DFT results

amorphous In-Ga oxide (In:Ga = 3:1), Ga atom (bonded to 4 O; 3.73 Å from the defect) at interstitial H (charge -1; as a hydroxyl; nearest metals In at 2.5 Å, Ga at 2.7 Å, In at 2.8 Å, In at 2.8 Å and In at 3.1 Å) | LAK on r2SCAN geometries (remark: such values missed their lab check; a learned potential made the glass; metals trap two of the electrons, and in HSE06 such forms are almost never as stable as charge +1) | ⁷¹Ga NMR quadrupolar coupling parameter C_Q -12.2 MHz
amorphous Ga-Zn-O with Ga:Zn = 1:1, Ga atom (bonded to 4 O at 1.82 to 1.92 Å), quenched sample no. 5, free of defects | LAK on r2SCAN geometries (remark: such values missed their lab check; a learned potential made the glass) | ⁷¹Ga NMR quadrupolar coupling parameter C_Q 12.7 MHz